amorphous HfO2 with 6.7 OH per nm², reaction O-H* + Hf(NMe2)4 → O-Hf(NMe2)3* + HNMe2 (Hf(NMe2)4 = tetrakis(dimethylamido)hafnium) at a full inhibitor layer of phenylphosphonic acid (bound by PhPO3H2 + OH* → PC6H5O3* + H* + H2O; 3.3 per nm²), less one molecule per cell,, 1.19 nm² cell by rev-vdW-DF2//r2SCAN+rVV10 (remark: not checked against measurements; one patch of a glass that a learned potential made) => transition-state energy (relative to the separated reactants) -0.15 eV, activation barrier (from the adsorbed state) 0.70 eV, shift of the transition-state energy by the inhibitor (inhibited less uninhibited surface, each at its best site) 1.52 eV, reaction energy (from the separated reactants to the adsorbed products) -0.98 eV, reaction energy (from the separated reactants to the separated products) -2.06 eV
pristine TiN(100), bis(acetylacetonato)dicarbonylruthenium adsorbed on a full inhibitor layer of aniline (bound by aniline → C6H6N* + ½ H2; 4.5 per nm²), 1.78 nm² cell by transition-state theory on optB88-vdW//r2SCAN+rVV10 (remark: not checked against measurements; with estimated vibrations) => log10 of the rate constant of molecular desorption in s⁻¹ (150 °C) 10.5, log10 of the rate constant of molecular desorption in s⁻¹ (250 °C) 12.1, log10 of the rate constant of molecular desorption in s⁻¹ (350 °C) 13.1
methylated a-SiO$_2$ slab modeling SiOCH, bearing 2.8 Si-CH$_3$ groups and 1.4 OH groups per nm², reaction OH* + Si(nBu)(OH)3 → C4H11O3Si* + H2O (Si(nBu)(OH)3 = butyltrihydroxysilane), 1.45 nm² cell, gas at 10 Pa by transition-state theory on ωB97M-V//r2SCAN+rVV10 (remark: r2SCAN+rVV10 missed its lab check on sticking probabilities; one patch of a glass that a learned potential made; the slab may have a lower form) => log10 of the rate constant of the reaction from the adsorbed state in s⁻¹ (250 °C) -2.3
bare W(110), reaction Si(OH)(OtBu)3 → Si(OtBu)3* + OH* (Si(OH)(OtBu)3 = tris(tert-butoxy)(hydroxy)silane) at a full inhibitor layer of (dimethylamino)trimethylsilane (bound by SiMe3(NMe2) → SiC5H14N* + ½ H2; 2.0 per nm²), 1.48 nm² cell by rev-vdW-DF2//r2SCAN+rVV10 (remark: not checked against measurements; a product has no bond to the surface, and might desorb; other bonds change too) => reaction energy (from the separated reactants to the adsorbed products) -0.40 eV
clean (0001) facet of Ru, RuO4 adsorbed on a full inhibitor layer of 1-octanethiol (bound by OctSH → C8H17S* + ½ H2; 5.7 per nm²), less one molecule per cell,, 1.57 nm² cell by transition-state theory on optB88-vdW//r2SCAN+rVV10 (remark: not checked against measurements; its electronic state is in doubt; the reference layer relaxed to a lower form; with estimated vibrations) => Arrhenius activation energy of molecular desorption (250 °C) 3.72 eV, log10 of the rate constant of molecular desorption in s⁻¹ (150 °C) -26.6, log10 of the rate constant of molecular desorption in s⁻¹ (250 °C) -18.1, log10 of the rate constant of molecular desorption in s⁻¹ (350 °C) -12.4
clean (111) facet of Cu, reaction [C2H3O2]* + HfCp(OMe)3 → OMe* + [C2H3O2]Hf(C5H5)(OMe)2* (HfCp(OMe)3 = (cyclopentadienyl)trimethoxohafnium) at a full inhibitor layer of acetic acid (bound by AcOH → C2H3O2* + ½ H2; 6.7 per nm²), less one molecule per cell,, 1.48 nm² cell, gas at 10 Pa by transition-state theory on optB88-vdW//r2SCAN+rVV10 (remark: not checked against measurements; with estimated vibrations) => log10 of the rate constant of the reaction from the adsorbed state in s⁻¹ (250 °C) -1.4